Calculated properties

Crystal; Symmetry; Case; Method; Remark; Isotropic part of the ¹⁷O hyperfine tensor [MHz]; Oxygen-17 anisotropic hyperfine constant b, defined by A∥ = a + 2b [MHz]
alpha-quartz SiO2; P3221; vacancy of O next to a vacancy of O, charge -1, spin 1/2, about C2 symmetry, nucleus: O with 2 Si at 1.59 to 1.66 Å, 3.27 Å from the atom with the most spin, mean of 2 alike; r2SCAN on HSE06 geometries; in a test radical the isotropic part was over 25% off the all-electron value; -15.3; -1.18